DFT results

GeSiC in #109
functional: DFT (LDA)
volume: 13.9 Å3/atom

ordered CuGaS₁.₅Te₀.₅ in #5
functional: PBEsol+D3(BJ)
volume: 19.8 Å3/atom

CuSn2 in Fm-3m, on the lattice of IrSn2
functional: vdW-DF-C09
longitudinal acoustic velocity (polycrystalline average): 3.501 km s⁻¹
S-wave velocity of the polycrystalline material: 1.086 km s⁻¹
Θ_D (elastic): 131.9 K

Y₂Ag in #189, at 4 GPa
functional: DFT-HSE06
calculated VBM–CBM gap: 0.00 eV

Ti₂W₃Ni in #5, at 2 GPa
functional: DFT-r2SCAN
unit-cell parameter a: 5.229 Å
unit cell dimension b: 7.991 Å
cell length c: 5.037 Å
D_calc: 12.81 g/cm3
avg. NN distance r_NN: 2.606 Å
minimum first-shell distance around Ti: 2.605 Å

PuGe₃ in #123
functional: DFT-HSE06
magnetization M: 0.00 μ_B/atom

Co2ScO6 in P-31m
functional: PBEsol+DMFT
largest screened d-shell local moment in the paramagnetic phase: 1.028 Bohr magnetons
largest instantaneous d-shell magnetic moment: 1.739 Bohr magnetons
mass enhancement m*/m: 2.191

wurtzite HgSe in P63mc
functional: PET-MAD-S 1.6 (machine-learned potential)
E_f: -0.26 eV atom⁻¹
measured: HgSe (F-43m): formation enthalpy -43.3 kJ/mol

Li₂NiPbO₄ in #10
functional: BEEF-vdW
maximum local spin moment: 1.542 Bohr magnetons

Pb₂MgSn₃S₆ in #12
functional: DFT-PBEsol
photon energy at which the absorption coefficient reaches 10 μm⁻¹: 1.364 eV
reflectivity at 589 nm: 50.38 %
refractive index n (λ = 589 nm): 5.059
extinction coefficient at 589 nm: 2.018
refractive index n (λ = 193 nm): 1.232
extinction coefficient at 193 nm: 1.735

PbGeIn₂F₁₀ in #5
functional: PBEsol+D3(BJ)
m_e*: 0.61 m₀

C₁₀HgMn₂O₁₀ in #2
functional: DFT-HSE06
calculated minimum vertical band gap: 3.781 eV